tetragonal chromium monoboride [I4<sub>1</sub>/amd, No. 141]
functional: DFT (r2SCAN)
enthalpy of formation: -0.42 eV/atom
lab value: CrB (Cmcm): formation enthalpy -75.3 kJ/mol, or -0.39 eV/atom (298.15 K)